{"formula": "R-3m NaYS2(10-14) on P-3m1 Mg3Sb2(0001), fit 3", "xc": "r2SCAN+rVV10", "work of separation W_sep [J/m^2]": 0.847, "shortest interatomic distance across the interface [Å]": 2.50, "interfacial dipole shift [eV]": -0.460}
{"formula": "hexagonal CdSe(10-10)/monoclinic SrSiO3(10-1) junction", "xc": "r2SCAN+rVV10", "work of separation W_sep [J/m^2]": 0.520, "shortest interatomic distance across the interface [Å]": 2.18, "interfacial dipole shift [eV]": 0.441}
{"formula": "orthorhombic Y3Ge4(001)/orthorhombic InGaN2(100) [wurtzite (11-20)] junction", "xc": "r2SCAN+rVV10", "remark": "this method failed a lab check: work of separation", "work of separation W_sep [J/m^2]": 2.16}
{"formula": "3C-Ag(110)/orthorhombic Sc2Te3(001) junction", "xc": "r2SCAN+rVV10", "shortest interatomic distance across the interface [Å]": 3.05, "interfacial dipole shift [eV]": -0.349}
{"formula": "SnS/SnS2 bilayer", "xc": "r2SCAN+rVV10 with HSE06 band edges", "remark": "unreliable, as it has next to no gap", "conduction band step from the bottom layer to the top layer [eV]": 1.69}
{"formula": "Fm-3m Al(111) on Fm-3m BaSe(100)", "xc": "r2SCAN+rVV10", "remark": "this method failed a lab check: work of separation", "work of separation W_sep [J/m^2]": 0.672}
{"formula": "B1 NdTe(100)/cubic Fe(100) junction", "xc": "r2SCAN+rVV10", "work of separation W_sep [J/m^2]": 1.56, "shortest interatomic distance across the interface [Å]": 2.72, "contact potential difference Φ(film) − Φ(substrate) [eV]": -0.784}
{"formula": "zircon-type HfSiO4(100) with a rhombohedral RbErO2(0001) overlayer", "xc": "r2SCAN+rVV10 with HSE06 band edges", "remark": "4f levels left out", "valence band step from the substrate to the film [eV]": 5.64, "conduction band step from the substrate to the film [eV]": 3.44}
{"formula": "Zn(0001) on Ga-ended Ti2GaC(0001) (211 MAX structure)", "xc": "r2SCAN+rVV10", "work of separation W_sep [J/m^2]": 1.82, "wetting angle θ [deg]": 0, "interfacial separation [Å]": 2.27}
{"formula": "cubic RuAl(110)/rhombohedral Ca2AsI(10-14) junction", "xc": "r2SCAN+rVV10", "shortest interatomic distance across the interface [Å]": 2.55, "interfacial dipole shift [eV]": 1.81}
{"formula": "hexagonal AcBr3(10-10)/high-temperature hexagonal BaAl2O4(0001) junction", "xc": "r2SCAN+rVV10", "work of separation W_sep [J/m^2]": 0.675, "shortest interatomic distance across the interface [Å]": 2.30, "interfacial dipole shift [eV]": 2.55}
{"formula": "WSeS on Mo0.5W0.5Se2", "xc": "r2SCAN+rVV10 with HSE06 band edges", "conduction band step from the bottom layer to the top layer [eV]": -0.307}
{"formula": "cubic Si(110) with a PuBr3-type DyCl3(010) overlayer", "xc": "r2SCAN+rVV10 with HSE06 band edges", "remark": "4f levels left out", "valence band step from the substrate to the film [eV]": -3.14, "conduction band step from the substrate to the film [eV]": 0.529}
{"formula": "tetragonal NbAs(101)/trigonal Pd3P2S8(0001) junction", "xc": "r2SCAN+rVV10", "shortest interatomic distance across the interface [Å]": 2.44, "interfacial dipole shift [eV]": -1.27}
{"formula": "face-centered cubic Pd(111)/hexagonal InGaO3(0001)", "xc": "r2SCAN+rVV10 with HSE06 band edges", "remark": "this method failed a lab check: a barrier's change between two metals on one substrate", "Schottky barrier height for electrons [eV]": 0.219, "Schottky barrier height for holes [eV]": 3.08}
{"formula": "InSe on ZrNI", "xc": "r2SCAN+rVV10 with HSE06 band edges", "remark": "this method failed a lab check: barrier for holes", "valence band step from the top layer to the bottom layer [eV]": 1.05}